DFT results

Ba2TlTaO6 (Fm-3m) by PBEsol → static dielectric constant 56.9
Sr2SiO4 (P2_1/m, No. 11), at 4 GPa by PBEsol → static dielectric constant 15.2
Rb2NaGaI4 (P2/m, No. 10), at 1 GPa by r2SCAN → static dielectric constant 9.2
Lu5InWO12 (P1) by r2SCAN → static dielectric constant 25.0